compound, space group, case, method, remark, result
CaCuO2, No. 65, "(110) slab, film thickness 8.1 Å", HSE06, -, density of states within about 0.2 eV of the Fermi level 0.173 states/eV per atom
Ir5Ge7, I4mm, "Ru substituting for Ir (5-fold site), 1 in 15", HSE06, -, density of states within about 0.4 eV of the Fermi level 0.343 states/eV per atom
InGaNSb, No. 31, "(100) slab, film thickness 5.7 Å", PBEsol, -, calculated smallest direct gap 0.785 eV
AgBiSF2, Cmcm, -, HSE03, -, calculated smallest direct gap 3.597 eV
Zr6SiSb2, No. 189, "(10-10) slab, film thickness 13.0 Å", HSE06, -, calculated band gap 0.00 eV
Ta2Rh2In, -, "(001)-oriented film, film thickness ~8 Å, plane indexed on the ordered lattice, V replacing the outermost Ta atoms", HSE06, -, calculated band gap 0.00 eV
RhGaSe3, -, "neutral missing gallium atom in a sheet, 20-atom supercell", TASK, -, electron affinity 5.61 eV
TiFeIrGa, No. 216, "platinum dopant on an iridium site, substituted fraction x = 1/8", LDA, doubtful, net spin moment of the cell 0.367 μB; largest spin moment on one atom 0.088 μB
Y7Au2Te2, No. 44, "silver dopant on a gold site, substituted fraction x = 1/6", r²SCAN+rVV10+SOC, -, density of states within about 0.4 eV of the Fermi level 0.852 states/eV per atom
Li3IrO4, P-1, -, AM05, -, largest spin moment on one atom 0.972 μB
RaHN, No. 107, "oxygen dopant on a nitrogen site, substituted fraction x = 1/8", SCAN+rVV10, doubtful: it includes the strain energy of another functional's geometry, substitution energy -2.12 eV
Ti2B3, Cmcm, "neutral B vacancy (site 1 of 3), 50-atom cell, B-rich", PET-OMat-S (machine-learned potential), -, formation energy 3.12 eV